DFT results

[r2SCAN meta-GGA] HfZrS₃Se, 2D sheet: electron affinity = 5.25 eV